DFT results

transition-state theory on optB88-vdW//r2SCAN+rVV10 gives the reaction Mo(CO)6 → Mo(CO)5* + CO at a full inhibitor layer of 1,2,4-triazole (bound by triazole + NH2* → C2H2N3* + NH3; 3.4 per nm²) on non-crystalline Si3N4 with 4.3 surface NH2 and 4.3 surface NH per square nanometer (1.16 nm² surface unit cell, gas-phase pressure of 10 Pa) (remark: not checked against measurements; its edge-sharing tetrahedra may be unusually reactive; one patch of a glass that a learned potential made; the slab has a lower form; with estimated vibrations) a log10 of the rate constant of the reaction from the adsorbed state in s⁻¹ (250 °C) of -4.4. collision-limit rate theory on r2SCAN-D4//ωB97X-D3(BJ) gives the gas-phase ligand-exchange reaction ZnCl2 + BH3 → ZnHCl + BH2Cl (remark: not checked against measurements; no saddle was found, and the real rate may be far lower) a log10 of an upper bound on the rate constant in cm³ molecule⁻¹ s⁻¹ (100 °C, high-pressure limit) of -9.6, a log10 of an upper bound on the rate constant in cm³ molecule⁻¹ s⁻¹ (200 °C, high-pressure limit) of -9.4, a log10 of an upper bound on the rate constant in cm³ molecule⁻¹ s⁻¹ (300 °C, high-pressure limit) of -9.3 and a log10 of an upper bound on the rate constant in cm³ molecule⁻¹ s⁻¹ (400 °C, high-pressure limit) of -9.3. PBEsol ΔSCF on r2SCAN+rVV10 geometries predicts that a B atom (bonded to 3 F, and to O of the surface) of intact adsorbed BF3 on Ru(0001)-(2×2) with 0.25 ML of O in hcp sites (adsorption density 0.99 nm⁻²) (remark: its lab check passed, but had no case like this) has a core-level B 1s binding energy (from the Fermi level, calibrated to one measured line) of 193.13 eV. r2SCAN ΔSCF predicts that As on Si's site next to interstitial O in 4H-SiC [P63mc] (4H polytype, charge -1, on the Si site with 4 C at 1.88 to 1.89 Å, atom: C with 3 Si at 1.84 to 1.97 Å, 1 As at 1.94 Å and 1 O at 2.35 Å, 1.9 Å from the defect) (remark: such values missed their lab check) has a core-level C 1s binding-energy shift (relative to the same site in the perfect crystal) of 0.00 eV, a core-level C 1s binding-energy shift (relative to the mean over C's sites in the perfect crystal) of -0.02 eV, an initial-state part of the C 1s shift (relative to the same site in the perfect crystal) of 0.19 eV and a final-state (screening) part of the C 1s shift (relative to the same site in the perfect crystal) of -0.19 eV. DD-r2SCAN predicts that the Vac_O–La_Hf pair in baddeleyite-type hafnium oxide (at the O site with 3 Hf neighbors (average distance 2.08 Å), spin moment 0 μB in the -1 charge state and 1 μB in the -2 charge state) has a transition level above valence band (-1/-2) of 5.99 eV and a transition level below conduction band (-1/-2) of 0.59 eV. detailed balance with unit sticking on optB88-vdW//rev-vdW-DF2 gives CoCp(CO)2 adsorbed on Si-terminated CoSi2(111) (remark: the same calculation in rev-vdW-DF2 missed its lab check on binding energies) a log10 of the desorption rate constant in s⁻¹ (200 °C) of 5.0, a log10 of the desorption rate constant in s⁻¹ (300 °C) of 7.3 and a log10 of the desorption rate constant in s⁻¹ (400 °C) of 8.9. r2SCAN+rVV10 gives monoclinic (P21/c) ZrO2 with Ga on 12.5% of the cation sites and F on 6.25% of the anion sites (stress-free, one quasi-random Zr28Ga4O60F4 cell) a mean Bader charge of Ga of 2.02 e, a mean Bader charge of Zr of 2.69 e, a mean Bader charge of O of -1.34 e and a mean Bader charge of F of -0.79 e. RPBE//r2SCAN+rVV10 predicts that the reaction WCl5 → WCl4* + Cl* (dissociative adsorption) on clean Rh(111) (lateral cell area of 0.99 nm²) (remark: r2SCAN+rVV10 missed its lab check on barriers; its electronic state is in doubt; r2SCAN+rVV10's magnetism here may be an artefact) has an activation barrier (from the adsorbed state) of 0.06 eV, a transition-state energy (relative to the separated reactants) of -1.56 eV and a reverse barrier of 0.32 eV. DFT-r2SCAN gives C on Si's site next to interstitial Cu in diamond cubic Si [Fd-3m] (net spin 1 μB at charge 0 and 0 μB at charge -1, in a metastable form at charge 0) (remark: one charge is never the lowest (negative U); the pair isn't bound at some charges; this method missed its lab check) a transition level above valence band (0/-1) of 0.54 eV and a transition level below conduction band (0/-1) of 0.23 eV. LAK + Boltzmann transport with a constant mean free path predicts that tetragonal La2Ni5C3 [P4/mbm] (DFT-r2SCAN optimised crystal structure) (remark: not checked against measurements) has a transverse orbital magnetoresistance Δρ/ρ (averaged over three axes, with field times mean free path at 100 T nm) of 3.7 %, a transverse orbital magnetoresistance Δρ/ρ (averaged over three axes, with field times mean free path at 1000 T nm) of 100 %, a longitudinal orbital magnetoresistance Δρ/ρ (averaged over three axes, with field times mean free path at 100 T nm) of 1.3 % and a longitudinal orbital magnetoresistance Δρ/ρ (averaged over three axes, with field times mean free path at 1000 T nm) of 16 %. DFT-r2SCAN gives Au_Ga in gallium phosphide (GaP) (total magnetic moment 1 μB for q = -1 and 0 μB for q = -2) (remark: this method missed its lab check) a transition level above valence band (-1/-2) of 0.84 eV and a transition level below conduction band (-1/-2) of 1.01 eV. r2SCAN+rVV10 predicts that layered hexagonal Al0.67Sc0.33N alloyed with Ga (16.7% of the cation sublattice), flat layers imposed (-2% biaxial strain relative to the wurtzite phase's (0001) plane, one Al24Sc16Ga8N48 SQS cell) has an effective coordination number of Al of 3.2, a mean bond length of Al of 1.802 Å, an effective coordination number of Sc of 4.0, a mean bond length of Sc of 2.010 Å, an effective coordination number of Ga of 3.1 and a mean bond length of Ga of 1.828 Å. harmonic transition-state theory on RPBE//rev-vdW-DF2 gives the reaction Ru(acac)2* → Ru(acac)* + acac* on Al-terminated RuAl(100) (acac: acetylacetonate) a log10 of the forward rate constant in s⁻¹ (200 °C) of 6.4, a log10 of the forward rate constant in s⁻¹ (300 °C) of 7.7, a log10 of the forward rate constant in s⁻¹ (400 °C) of 8.5 and a log10 of the backward rate constant in s⁻¹ (300 °C, per site at unit coverages) of 8.1. B2GP-PLYP-D3(BJ)//ωB97X-D3(BJ) predicts that the gas-phase dissociative ionization e⁻ + AlMe3(py) → AlMe3⁺ + pyridine + 2 e⁻ (py: pyridine) (remark: not checked against measurements) has a thermochemical threshold energy at 0 K of 9.97 eV. HSE06 on r2SCAN geometries gives an O atom (bonded to 2 In, 1 Ga and 1 Zn; 3.71 Å from the defect) at interstitial H (charge +1; as a hydroxyl; nearest metals Ga at 2.5 Å, In at 2.7 Å, In at 3.0 Å, In at 3.3 Å and Zn at 3.5 Å) in amorphous In-Ga-Zn-O (In:Ga:Zn = 2:1:1) (remark: such values missed their lab check; a learned potential made the glass) a quadrupole coupling C_Q of ¹⁷O of -1.86 MHz. RPBE//rev-vdW-DF2 gives splitting of chemisorbed CH2C(C)CH2 into adsorbed CH2C(C)CH and a hydrogen adatom on Si-terminated MoSi2(112) with the tetragonal structure (remark: the surface itself rearranges) an activation barrier from the adsorbed reactant of 1.52 eV. ωB97M-V//ωB97X-D3(BJ) predicts that the gas-phase dissociation HOI⁻ → IO⁻ + H (remark: not checked against measurements) has a dissociation energy at 0 K of 3.45 eV. r2SCAN+rVV10 gives the W/o-Hf0.5Zr0.5O2/W stack in short circuit ((001)-oriented Pca2_1 film, (110)-oriented metal) (t = 8 cation layers, cation-ordered, W (bcc) strained to lattice-match the film, abrupt monodomain model, P = 0 for cubic fluorite, upper interface with Al on every outermost cation site and 1/2 V_O per site, P up (toward the upper interface)) (remark: not checked against measurements) an out-of-plane polarization in the film's middle as a share of the bulk's of 101 %. harmonic transition-state theory on r2SCAN+rVV10//rev-vdW-DF2 predicts that the elementary step CCO* → C2* + O* on O-covered Mo(110) with 10.7 preadsorbed O atoms per nm² (lateral cell area: 1.12 nm²) (remark: the same calculation in rev-vdW-DF2 missed its lab check on clean surfaces' barriers; the layer rearranges into a higher form than its reference, and a lower one may exist; the layer has a lower arrangement that the search missed; the barrier may be too high, as the path starts above the reactants' lowest state) has a log10 of the backward rate constant in s⁻¹ (300 °C, per site at unit coverages) of -7.3. DD-PBE0 on HSE06 geometries gives the H_i–N_O pair in argutite (germanium dioxide) (charge +1, spin 1/2, about Cs symmetry, nucleus: Ge with 5 O at 1.82 to 2.05 Å and 1 N at 1.90 Å, 1.9 Å from the atom with the most spin, mean of 2 alike) (remark: the isotropic part lacks core polarization) an isotropic ⁷³Ge hyperfine coupling a of 21.4 MHz and an axial ⁷³Ge hyperfine coupling b (A∥ = a + 2b) of 0.48 MHz. r2SCAN+rVV10 gives an F atom (bonded to Si of the surface) of reacted WF6 (split into F5W (on O) and F (on Si)) on amorphous SiO2 with 4.1 OH groups/nm² (adsorption density 0.69 nm⁻²) (remark: one small patch, and a learned potential made the glass; the surface is metastable, as it has a lower form; other products may be lower) a bond length F-Si (to the surface) of 1.59 Å and a height above the adsorbate-free surface's top heavy atom of -2.4 Å. RPBE//rev-vdW-DF2 gives Al(CH3CH(CH3)O) adsorbed on Al-terminated Al3Ti(110) (remark: the same calculation in rev-vdW-DF2 missed its lab check) a formation energy (against Al(s), CH4(g), H2O(g) and H2(g)) of 1.68 eV. RPBE//rev-vdW-DF2 predicts that the reaction C2H5* → CH3CH* + H* on Si-terminated ZrSi2(021) (axes c < a < b) has an activation barrier from the adsorbed reactant of 1.14 eV. RPBE//r2SCAN+rVV10 predicts that H2O adsorbed on a full inhibitor layer of ethanethiol (bound by EtSH → C2H5S* + ½ H2; 6.1 per nm²) on clean Cu(111) (slab cell with a surface area of 1.48 nm²) (remark: r2SCAN+rVV10 missed its lab check on layers' densities and losses) has a molecular adsorption energy (negative if bound) of 0.06 eV. r2SCAN+rVV10 gives monoclinic (P21/c) ZrO2 with Al on 3.12% of the cation sites, Ga on 3.12% of the cation sites and compensating vacancies on 1.56% of the O sites (stress-free, one quasi-random Zr30AlGaO63 cell) (remark: not checked against measurements) a Hill bulk modulus of 187 GPa and a Hill shear modulus of 84 GPa. HSE06 on r2SCAN geometries predicts that an O atom (bonded to 1 In, 1 Ga and 1 Zn; 2.92 Å from the defect) at an O vacancy holding one H (charge -1; as H on metal; the missing O was bonded to 1 In, 1 Ga and 2 Zn; nearest metals Ga at 1.7 Å, Zn at 2.1 Å, In at 2.5 Å, Zn at 2.9 Å and Zn at 3.5 Å) in amorphous In-Ga-Zn-O (In:Ga:Zn = 4:2:3) (remark: such values missed their lab check; a learned potential made the glass; it may ionize in a larger cell; metals trap two of the electrons, and in HSE06 such forms are almost never as stable as charge +1) has a quadrupole coupling C_Q of ¹⁷O of 5.28 MHz. rev-vdW-DF2 on r2SCAN+rVV10 geometries gives the reaction Si-O + H2 → Si-H + H-O of one molecule with one Si-O bond in a-HfSiO4 (one representative site: d(Si–O) = 1.65 Å, attacked Si neighbors 4 O, leaving O neighbors 1 Si + 2 Hf, ∠Si–O–X = 95°, 127° from this bond) (remark: the same calculation in r2SCAN+rVV10 missed its lab check on reaction energies; a learned potential made the glass; other bonds change too; the search is unsure in glasses with a metal) a reaction energy (from the free gas and the empty glass, negative if favourable) of 1.45 eV. RPBE on rescaled r2SCAN geometries gives a freestanding 2.41-nm-thick (0001)-oriented thin film of hexagonal tungsten carbide (WC) [P-6m2] (17 atomic planes thick, tungsten outermost on each side) a density of states at the Fermi level of 0.177 states/(eV atom). r2SCAN+rVV10 gives Bi_6/h-BN monolayer (energetically preferred 3D or upright adsorption geometry) a shortest Bi-Bi distance within the cluster of 3.01 Å, a shortest distance to a surface N atom of 3.68 Å, a net Bader charge on the cluster of 0.07 e, a net Hirshfeld spin moment on the cluster of 0.0 μB and an adhesion energy against the free cluster frozen in this shape (positive if bound) of 0.74 eV. HSE06 on r2SCAN geometries gives Zn-site-doped ZnO (P63mc, [Zr]/([Zr]+[Zn]) = 6.25%, N_Zr = 2.6×10²¹ cm⁻³) (neutral dopants in a periodic supercell, undoped r2SCAN lattice parameters, without SOC) (remark: not checked against measurements) a dopant scattering potential for electrons (rms matrix element times cell volume, between states 0.60 Å⁻¹ apart and 1.05 eV from the band edge) of 35 eV Å³. PBE0-D3(BJ) gives the gas-phase reaction GeMe3(NEtMe) → GeMe3 + NEtMe (remark: not checked against measurements) a bond dissociation enthalpy at 298 K of 297.3 kJ/mol and a reaction entropy at 298 K and 1 bar of 192 J/(mol K). PBE0-D3(BJ)//ωB97X-D3(BJ) predicts that gaseous RhI (name: rhodium monoiodide) (remark: not checked against measurements; includes a large, rough spin-orbit shift) has a vertical ionization energy of 8.23 eV.